First-principles data

Formula & Space group & Case & Method & Remark & Result \\
\hline
β-silicon nitride & - & C-Si pair (C_N–Si_N), charge +1, spin 1/2, on the N site with 3 Si at a mean 1.73 Å and the N site with 3 Si at a mean 1.73 Å, about C1 symmetry, nucleus: Si with 3 N at 1.71 to 1.72 Å and 1 Si at 2.21 Å, 2.21 Å from the atom with the most spin & PBEsol on HSE06 geometries & this charge is never the stable one & site spin magnetisation (Voronoi-cell integration) 0.030 electrons \\
monoclinic hafnia & P21/c, monoclinic & Zr-O pair (Zr_Hf–O_i), charge +1, spin 1/2, about C1 symmetry, nucleus: Zr with 8 O at 2.10 to 2.29 Å, part of the defect, 2.18 Å from the atom with the most spin & HSE06 & this charge is never the stable one & site spin magnetisation (Voronoi-cell integration) -0.014 electrons; l = 0 projected spin population in the atom's PAW sphere -0.003 electrons; PAW-sphere p spin population of the atom -0.001 electrons; Nd↑ − Nd↓ in the atom's PAW sphere -0.010 electrons \\
4H-SiC & P63mc & Mg on Si's site next to Si on C's site, 4H polytype, charge +1, spin 1/2, on the hexagonal site of Si and the quasi-cubic site of C, about Cs symmetry, nucleus: Si with 3 Si at 2.30 to 2.47 Å, 2 C at 2.31 to 2.33 Å and 1 Mg at 2.46 Å, part of the defect and with the most spin & r²SCAN on HSE06 geometries & this charge is never the stable one & site spin magnetisation (Voronoi-cell integration) 0.178 electrons \\
HfZrO4 (HZO) & Pc, monoclinic & F-Y pair (F_O–Y_Hf), polar orthorhombic phase, Hf and Zr in alternate (001) planes, charge -1, spin 1/2, on the O site with 1 Hf and 2 Zr at a mean 2.11 Å, about C1 symmetry, nucleus: Zr with 7 O at 2.07 to 2.21 Å, 3.31 Å from the atom with the most spin & PBEsol on HSE06 geometries & this charge is never the stable one & site spin magnetisation (Voronoi-cell integration) 0.125 electrons \\
2H-aluminum nitride & - & Li-Sc pair (Li_Al–Sc_Al), charge 0, spin 1, about Cs symmetry, nucleus: Sc with 5 N at 2.02 to 2.88 Å, part of the defect, 4.42 Å from the atom with the most spin & HSE06 & - & site spin magnetisation (Voronoi-cell integration) 0.007 electrons; PAW-sphere p spin population of the atom 0.003 electrons; Nd↑ − Nd↓ in the atom's PAW sphere 0.007 electrons \\
silicon-I & - & Bi-vacancy complex (Bi_Si–V_Si), charge +1, spin 1, about Cs symmetry, nucleus: Si with 4 Si at 2.36 to 2.37 Å, 3.83 Å from the atom with the most spin, mean of 2 alike & r²SCAN on HSE06 geometries & the ground state is unsure & site spin magnetisation (Voronoi-cell integration) 0.032 electrons \\
germanium-I & - & Si-H pair (Si_Ge–H_i), at the measured lattice, charge 0, spin 1/2, about C3v symmetry, nucleus: Si with 1 H at 1.59 Å and 3 Ge at 2.37 to 2.38 Å, part of the defect, 3.32 Å from the atom with the most spin & HSE06 & this charge is never the stable one; probably depends on the cell's size & site spin magnetisation (Voronoi-cell integration) 0.164 electrons; l = 0 projected spin population in the atom's PAW sphere 0.018 electrons; PAW-sphere p spin population of the atom 0.079 electrons; Nd↑ − Nd↓ in the atom's PAW sphere -0.001 electrons \\
MgO (magnesia) & Fm-3m, cubic & Sc-vacancy pair (Sc_Mg–V_O), charge 0, spin 1/2, about C2v symmetry, nucleus: Sc with 5 O at 2.13 to 2.25 Å, part of the defect and with the most spin & r²SCAN on HSE06 geometries & - & site spin magnetisation (Voronoi-cell integration) 0.651 electrons \\